Calculated properties

formula & symmetry & case & theory & remark & result \\
\hline
PtAl₂ & Fm3̄m & Y diffusion via vacancies, substituting for Al, as a complex with a vacant Al site & r2SCAN & - & QB(Y, TS) from Bader charge analysis 1.73 e; magnetic moment of Y at the transition state 0 μB; defect relaxation volume in the saddle-point configuration 9.4 Å^3; minimum Y-Pt distance at the transition state 2.67 Å; minimum Y-Al distance at the transition state 3.09 Å \\
Y_i in amorphous La₂O₃ & - & charge state q = +3, arithmetic mean over cells & r2SCAN & a learned potential made the glass; a saddle is unconfirmed & Bader charge of Y at the highest-energy point of the migration path 2.10 e; N↑ − N↓ at the saddle point of migration 0.0 μB; nearest-neighbour distance of Y at the migration saddle point 2.10 Å; strain energy of the amorphous host at the migration saddle point 6.94 eV \\
Y_Ta substitutional defect in amorphous Ta₃₉Al₁₄N₄₇ & - & avg. over sites & r2SCAN & a learned potential made the glass & Y Bader charge 1.73 e; volume assigned to yttrium by Bader partitioning of the charge density 13.1 Å^3; atomic magnetic moment of Y 0 μB; shortest Y–X distance (X = any atom) 2.26 Å \\
IrSi & Pnma & Y(Si) & r2SCAN & - & net Bader charge of yttrium 1.67 e; Y magnetic moment 0 μB; Ω_rel 13.9 Å^3; minimum Y-Ir distance 2.65 Å; minimum Y-Si distance 2.92 Å \\